| compound | space group | case | functional | result |
|---|---|---|---|---|
| CuNi₂AsO₆ | R3, no. 146 | - | r²SCAN+U and HSE06 | band center of the strongest IR absorption 494 cm-1; intensity of the strongest IR band 2058 km/mol; sum of IR intensities 8126 km/mol; highest longitudinal-optic (LO) polar mode frequency 699 cm-1 |
| La3AuSiS7 | P63 | - | DFT (r2SCAN) | energy above the hull (EAH) 0.0 meV/atom; cohesive energy 5.23 eV per atom; mass density 5.18 g/cm^3; E_form (SOC) -1.851 eV per atom |
| CuAlP2Se6 | R3 | - | r²SCAN and r²SCAN+rVV10 | highest longitudinal-optic (LO) polar mode frequency 486 cm-1 |
| anti-K2NiF4-type Ca₄Bi₂O | - | positive charge carriers (holes) | HSE06 + SOC | thermopower at 600 K for a doping level of 1e+18 cm⁻³ 475 μV/K; thermopower at 600 K for a doping level of 1e+19 cm⁻³ 281 μV/K; thermopower at 600 K for a doping level of 1e+20 cm⁻³ 115 μV/K |